Computed values

* β-Ga2O3 [C2/m], vanadium (V, which isn't a vacancy) on Ga's site, charge +1, spin 1/2, on the Ga site with 6 O at a mean 2.00 Å, about Cs symmetry, nucleus: Ga with 4 O at 1.82 to 1.87 Å, 3.32 Å from the atom with the most spin, mean of 2 alike: DD-PBE0 on HSE06 geometries (remark: the isotropic part lacks core polarization) gallium-69 contact hyperfine constant 43.8 MHz, ⁶⁹Ga anisotropic hyperfine parameter b (A∥ = a + 2b) 2.22 MHz
* wurtzite GaN [P63mc], Li on Ga's site next to Sc on Ga's site, charge 0, spin 1, about Cs symmetry, nucleus: Ga with 4 N at 1.89 to 1.97 Å, 3.29 Å from the atom with the most spin, mean of 2 alike: DD-PBE0 on HSE06 geometries (remark: the isotropic part lacks core polarization) gallium-69 contact hyperfine constant -10.2 MHz, ⁶⁹Ga anisotropic hyperfine parameter b (A∥ = a + 2b) 0.44 MHz